Zr4C3O in Cmmm by r2SCAN => modulus of rigidity 163 GPa, elastic modulus (E) 395 GPa
ZrBi in Cmcm by r2SCAN => formation energy from the elements -0.48 eV per atom
CdMg3Se4 in P-43m by r2SCAN+rVV10 => mean atomic volume 26.6 Å3/atom
Rh2O3(II)-type iron sesquioxide by r2SCAN+U (on a learned potential's structures, which DFT didn't relax again where its forces were small, with any size correction from that potential's own relaxations) => activation energy for oxygen migration by the vacancy mechanism along the most favourable path 0.85 eV
Ga2TeS5(001) surface in P1 by r2SCAN+rVV10 (remark: may be polar) => γ_surf 0.41 J m⁻²
chalcopyrite ZnGeSb2 in I-42d, (103) surface by r2SCAN => γ_surf 0.65 J m⁻²
RuY2O6 in P2_1/c by HSE06 => computed minimum direct energy gap 1.31 eV
paralstonite barium calcium carbonate by r2SCAN+rVV10 => computed bandgap 4.73 eV
TiCrLaCaO6 in Pc by r2SCAN+U => formation energy from the elements -3.33 eV per atom
Ru3Rh in Pmmn by r2SCAN => bulk elastic modulus 326 GPa
Bi2SnSr2(112) surface in Immm by r2SCAN => γ_surf 0.46 J m⁻²
Nb5Ti7Li7O30 in P3 by r2SCAN+rVV10 => net magnetization 0.00 μ_B/atom
Ti4C3O in R-3m by RPBE (remark: −0.78 eV on another face) => N adsorption energy (RPBE) -0.34 eV
CuAc3(001) surface in Cmcm by r2SCAN => γ_surf 0.69 J m⁻²
rubidium tetrathiophosphate (Rb3PS4) in Pnma by r2SCAN+rVV10 => formation energy from the elements -1.21 eV per atom
SnAu6Ca2(10-10) surface in P-3m1 by r2SCAN => r²SCAN adsorption energy of COOH -1.18 eV, r²SCAN adsorption energy of HCOO -1.91 eV, adsorption energy of COOH relative to that of HCOO at the r²SCAN level 0.73 eV
Cu3OsMg2(11-23) surface in R-3m by r2SCAN => γ_surf 1.58 J m⁻²
KGdW2O8 in C2/c by r2SCAN => crystal density 7.14 g/cm³, decomposition energy (negative if stable) -43 meV atom⁻¹, E_coh per atom 6.38 eV per atom; vs measured: density = 7.27 g/cm³ (single crystal)
MgGeTeO6 in P-31c by DD-r2SCANH with spin-orbit coupling => computed bandgap 6.51 eV
Cr7Mg16SbN24 in Pm by r2SCAN => formation energy from the elements -0.81 eV per atom
Mo2SbS2(10-1) surface in P2_1/m by r2SCAN (remark: on (10−1), nearest to Mo and Sb) => r2SCAN H2O* dissociation barrier 1.54 eV, activation barrier Ea for dissociative adsorption of H2O(g) calculated with the r2SCAN functional 0.86 eV, EFS(H2O dissociation, adjacent fragments, r²SCAN) 0.28 eV, transition-state (TS) energy for H2O splitting at the r2SCAN level 0.864 eV
ZnBeSi2As4 in I-4 by r2SCAN+rVV10 => modulus of rigidity 56 GPa, elastic modulus (E) 136 GPa
Zn16Cd15SrSe32 in I-4m2 by HSEsol => mean atomic volume 25.3 Å3/atom
Sr4Sb2Te in I-42d by HSE06 => mean atomic volume 35.7 Å3/atom